First-principles data

compound	space group	system	method	remark	result
rhombohedral SnPbSTe	R3m, #160	(112̄0) slab, 8.6 Å film	r2SCAN	-	ionization energy 4.63 eV
Be6P2BiAs	Fmm2	-	PBEsol	-	average volume per atom 14.9 A^3/atom
monoclinic PbSn₂SiGe₄	Pm, #6	Bi substitutional on Sn (next to 4 Ge), 12.5% Bi	r2SCAN	-	cell parameter a 7.042 Å; b-axis lattice constant 4.286 Å; lattice parameter c 7.375 Å; average distance from the impurity site to the 4 nearest atoms 2.759 Å; volume change per atom 1.198 %
rhombohedral hafnium carbide Hf₈C₅	R3̄m, #166	Zr substitutional on Hf (3-fold site), 1 in 16	LDA	-	electronic DOS in a window of about ±0.4 eV centered on the Fermi energy 0.415 states/eV per atom
Na2Li2TaNb3O12	R3	-	r²SCAN+D3(BJ)	-	reciprocal of the direction-averaged inverse hole effective mass 2.639 m₀
Au-Sn compound AuSn	-	(101̄0) surface slab, about 12 Å thick, with Cd for the outermost Sn	r²SCAN+rVV10+SOC	doubtful	electronic DOS in a window of about ±0.2 eV centered on the Fermi energy 0.373 states/eV per atom
monoclinic LaYSi₂O₇	C2, #5	-	r2SCAN	-	heat of formation -3.47 eV per atom
trigonal WMoS₂Te₂	P3m1, #156	neutral vacant Te site (next to 3 W), 24-atom cell, from the pure elements	MACE-MPA-0+D3(BJ) (machine-learned potential)	-	formation enthalpy 1.62 eV
TiN	I4/mmm	C substituting for N, under -0.75% of biaxial strain in the (001) plane, 12.5% C	PBEsol	-	cell parameter a 2.951 Å; lattice parameter c 4.233 Å; average distance from the impurity site to the 6 nearest atoms 2.083 Å; volume change per atom 0.324 %
trigonal Ga₃P₂As	P3m1, #156	(112̄0) slab, 3.9 Å film	LDA	-	ionization energy 5.60 eV
β-PbO	-	ultrathin sheet, 3 layers	HSEsol	-	ionization energy 5.39 eV
KNaAg4S3	Cm	-	PBEsol	-	average volume per atom 21.0 A^3/atom